First-principles data

Crystal; Symmetry; Theory; Width of the photon-energy range with hyperbolic dispersion [eV]; Mean interband ε″ (800–2500 nm)
Sc-Mg-Ag compound Sc5MgAg6; Immm, no. 71; r²SCAN; 0.00; 19
La-Y-Zn-Ga compound La2YZn2Ga2; R-3m, no. 166; r²SCAN; 0.00; 44
calcium platinum silicide Ca3Pt7Si4; C2/m, no. 12; r²SCAN; 0.00; 35
Ba-Cu-Al compound BaCu4Al2; I4/mcm, no. 140; r²SCAN; 0.00; 33
Ni-Pt-Au compound NiPt2Au; P4/mmm, no. 123; r²SCAN; 0.00; 48
Ti-Nb-Ni compound Ti4NbNi; P4/mmm, no. 123; r²SCAN; 0.00; 50
SrLa3Zn4; P4/mmm; r²SCAN; 0.00; 34
calcium iridium antimonide CaIrSb; Pnma, no. 62; r²SCAN; 0.00; 29